Computed values

α-SnO, two-dimensional structure, number of layers: 1 by DFT-LDA → electron affinity 2.71 eV [measured: SnO (P4/nmm): electron affinity 3.8 eV (printed film about 4 nm thick, UPS)]
A-type Sc2O3(0001) surface, slab thickness = 16.7 Å by DFT (PBEsol) → electron affinity 3.26 eV
InAlS3 (space group No. 8), two-dimensional structure, 3-layer by revPBE+D3(BJ) (remark: doubtful) → electron affinity 5.39 eV
ZnGeBr6 (space group No. 146), two-dimensional structure, number of layers: 1 by PBE+D3(BJ) → electron affinity 5.44 eV
2H-SnS2 (space group No. 164), two-dimensional structure, 4-layer by r2SCAN meta-GGA → electron affinity 5.38 eV [measured: SnS2 (P-3m1): electron affinity 4.16 eV (single crystal, 300 K, slight surface contamination, possible band bending, XPS and IPES)]
Al2CS(11-20) surface (space group No. 166), slab thickness = 9.6 Å by DFT (PBE) → electron affinity 4.59 eV
rutile GeO2(100) surface (space group No. 136), slab thickness = 8.8 Å by HSE06@PBE → electron affinity 6.00 eV
WMoSe4 (space group No. 59), two-dimensional structure, number of layers: 1 by HSE06@PBE → electron affinity 3.32 eV